Computed values

compound; space group; case; method; remark; result; experimental value
TcNi; I41/amd, No. 141; -; r2SCAN meta-GGA; -; net magnetization 0.00 Bohr magnetons per atom; -
K3BrCl2 (10-11); P-3m1, No. 164; -; r2SCAN meta-GGA; -; specific surface energy 0.23 J m-2; -
Ba4Mn3O10; Cmce, No. 64; -; HSE06 hybrid DFT; -; average altermagnetic splitting ⟨ΔE⟩ from HSE06 0.007 eV; -
RhPt5; P4/mmm, No. 123; non-spin-polarized; r2SCAN meta-GGA; -; E_f -0.01 eV per atom; -
PdCu3Au4; P4/mmm, No. 123; -; the RPA on formation and cohesion (on r2SCAN's orbitals); -; "E_coh (RPA) 3.41 eV per atom; ΔEf^RPA -0.10 eV per atom"; -
Ca2IrIn8 (113); P4/mmm, No. 123; -; r2SCAN meta-GGA; -; work function 3.87 eV; -
MnFeB; C2/m, No. 12; -; r2SCAN+DMFT at 600 K with a fixed double counting, paramagnetic; -; "calculated paramagnetic-phase band gap from dynamical mean-field theory 0.0 eV; largest equal-time local moment along one axis in DMFT 2.15 μ_B; largest long-lived local moment of the paramagnet along a single axis from dynamical mean-field theory 0.87 μ_B"; -
cubic BP (211); -; -; r2SCAN meta-GGA; may be polar; specific surface energy 2.45 J m-2; -
NiV2O6; P-1, No. 2; -; r2SCAN+U+rVV10; -; "G 64 GPa; E 162 GPa"; -
half-Heusler VFeSb; -; -; HSE06 hybrid DFT; -; calculated band gap 0.00 eV; -
MnFe4; Fmmm; -; r2SCAN meta-GGA; -; calculated band gap 0.00 eV; -
MgNi2O3; P-3m1, No. 164; -; r2SCAN meta-GGA; -; average volume per atom 9.1 Å3/atom; -
full-Heusler Fe2TiSi; -; -; r2SCAN meta-GGA; -; E_f -0.53 eV per atom; -
Cu4O3; I41/amd; -; DFT (PBEsol); -; bulk modulus K 138 GPa; -
Rb2KAlO3 (010); Cmme, No. 67; -; r2SCAN meta-GGA; -; specific surface energy 0.53 J m-2; -
orthorhombic ErMnO3; -; -; r2SCAN meta-GGA; -; "energy lowering from the trial's own spin structure to the most stable one found, whether collinear or non-collinear 0.0 meV per magnetic atom; energy lowering due to spin noncollinearity with the structure frozen 0.0 meV per magnetic atom; energy lowering from the most stable collinear to a non-collinear spin structure 0.0 meV per magnetic atom; energy gain of noncoplanar order over the lowest coplanar or collinear state 0.0 meV per magnetic atom; ΔE = E(FM) − E(lowest order, noncollinear included) 6 meV per magnetic atom"; -
MnPtF6; R-3; -; r2SCAN+U; -; "G 21 GPa; E 51 GPa"; -
RaBiO2Cl (010); Cmcm, No. 63; -; r2SCAN+rVV10; -; ionization potential 6.02 eV; -
YS2; C2/m; (201) surface; r2SCAN meta-GGA; -; ionization potential 6.21 eV; -
CaGd4O7; P-1; -; HSE06 hybrid DFT; -; calculated band gap 5.30 eV; -
rock salt LiBr; Fm-3m, No. 225; -; diffusion Monte Carlo on cohesion (with LDA's fixed nodes); -; E_coh (DMC) 3.33 eV per atom; cohesive energy = 3.224 eV per atom
CuPS (100); Pbcn, No. 60; -; r2SCAN meta-GGA; -; ionization potential 4.63 eV; -
elpasolite Cs2NaYF6; -; gap: HSE06, wavelength: 193, thickness: 500; r2SCAN+rVV10 with independent particles and HSE06's gap; -; "variation of the optical absorption onset with polarisation 0.00 eV; α(193 nm) 0.00 per μm; photovoltaic efficiency limit for an absorber thickness of 500 nm 0.0 %; ion-clamped dielectric constant within the independent-particle approximation (IPA) 2.28; reciprocal dispersive power 89.3"; -
NaAgAs; Imm2, No. 44; -; HSE06 hybrid DFT; -; calculated band gap 0.00 eV; -